compound; space group; case; method; DOS within ~0.2 eV of E_F [states/eV per atom]
Cu3ISn2N; R3m; -; DFT (PBEsol); 0.366
PdPt3Ge2Si2; Pm; -0.8% [001] uniaxial strain; MS2; 0.242